Calculated properties

We ran r²SCAN+rVV10 on the band of the umbrella of SiH3 bonded to Si (2 modes per cell) at the reacting site after the step Si2H6(g) → SiH3* + SiH3* (at the two atoms of one dimer (bare Si and bare Si)) on otherwise H-covered Si0.75Ge0.25(001)-2×1 (2.4 nm² cell) (remark: the product may have lower forms) and found that its harmonic wave number of the lowest-energy mode in the band is 850 cm-1, its highest harmonic frequency in the band is 866 cm-1, its harmonic vibrational wavenumber for light polarised along the surface normal is 866 cm-1 and its harmonic frequency for in-plane polarization is 850 cm-1. When the band of the antisymmetric deformation of CH3 bonded to Si (6 modes per cell) at the reacting site before the step O-SiMe3* + [AlMe2(OiPr)]2 → O-Al2Me3(OiPr)2* + SiMe4 (earlier: SiMe3(NMe2) binds at O-H and loses NMe2 as HNMe2) on α-cristobalite SiO2(101) with 4.9 single silanols per nm² (1.6 nm² cell) is calculated with r²SCAN+rVV10 (remark: such values missed their lab check in r2SCAN+rVV10), the harmonic wave number of the lowest-energy mode in the band is 1434 cm-1, the highest harmonic frequency in the band is 1465 cm-1, the harmonic vibrational wavenumber for light polarised along the surface normal is 1460 cm-1 and the harmonic frequency for in-plane polarization is 1449 cm-1. When the band of the bend of NH bonded to three Ta (the 3rd highest in wavenumber of 3 such; 11 modes per cell) on θ-TaN(0001), with a full layer of NH in the places of the next N (0.9 nm² surface cell) is calculated with r²SCAN+rVV10 (remark: such values missed their lab check in r2SCAN+rVV10; an idealized termination), the harmonic wave number of the lowest-energy mode in the band is 596 cm-1 and the highest harmonic frequency in the band is 628 cm-1. When the band of the skeletal bend at C bonded to O and Ru (mixed with the skeletal bend at Ru bonded to three Al and six C; symmetric Ru-C stretch of C bonded to O and Ru; the 2nd highest in wavenumber of 3 such; 2 modes per cell) at the reacting site after the step Ru(dmbd)(CO)3 → Ru(dmbd)(CO)2* + CO* (dmbd = 2,3-dimethylbutadiene) on clean (111) surface of aluminum (1.1 nm² surface cell) is calculated with r²SCAN+rVV10 (remark: such values missed their lab check in r2SCAN+rVV10; the product may have lower forms), the harmonic wave number of the lowest-energy mode in the band is 443 cm-1 and the highest harmonic frequency in the band is 469 cm-1. We ran r²SCAN+rVV10 on the band of the rock of CH3 bonded to N (the 3rd highest in wavenumber of 3 such; 6 modes per cell) at the reacting site after the step O-H* + Hf(NMe2)4 → O-Hf(NMe2)3* + HNMe2 on β-Si₃N₄(0001) covered with OH (6.0 nm⁻²) and NH (6.0 nm⁻²) (1.5 nm² surface cell) (remark: such values missed their lab check in r2SCAN+rVV10; the product may have lower forms) and found that its harmonic wave number of the lowest-energy mode in the band is 1076 cm-1 and its highest harmonic frequency in the band is 1099 cm-1. We ran r²SCAN+rVV10 on the band of the antisymmetric C-H stretch of CH3 bonded to Si (6 modes per cell) at the reacting site before the step Cl* + SiMe3* → SiMe3Cl (earlier: SiMe3Cl dissociates at its bond to Cl) on clean (111) surface of iridium (1.0 nm² surface cell) (remark: such values missed their lab check in r2SCAN+rVV10) and found that its harmonic wave number of the lowest-energy mode in the band is 3052 cm-1 and its highest harmonic frequency in the band is 3070 cm-1. We ran r²SCAN+rVV10 on the band of the bend of OH bonded to Si (mixed with the Si-O stretch of OH bonded to Si; 2 modes per cell) at the reacting site before the step O-H* + Hf(NEtMe)4 → O-Hf(NEtMe)3* + HNEtMe on Si(100)-(2×1) with 0.5 ML OH and 0.5 ML H (one of each on every dimer, OH all on one side of the row) (1.2 nm² surface cell) and found that its harmonic wave number of the lowest-energy mode in the band is 889 cm-1 and its highest harmonic frequency in the band is 900 cm-1. We ran r²SCAN+rVV10 on the band of the rock of CH3 bonded to Si (mixed with the antisymmetric Si-C stretch of CH3 bonded to Si; the 4th highest in wavenumber of 4 such; 2 modes per cell) at the reacting site after the step SiMe3(NMe2) → SiMe3* + NMe2* on bare (110) surface of InP (1.5 nm² surface cell) (remark: the product may have lower forms) and found that its harmonic wave number of the lowest-energy mode in the band is 683 cm-1 and its highest harmonic frequency in the band is 709 cm-1.